First-principles data

At the DFT-HSE06 level, the Ag_i defect in m-hafnium(IV) oxide (spin-polarized, total moment 1 μB at charge state +2 and 0 μB at charge state +1) (remark: the host also self-traps holes; such energies were too low in their lab check) shows a vertical emission energy if radiative (hole capture at charge +1) of 0.11 eV and a vertical photoionization energy (hole release from charge +2) of 3.00 eV.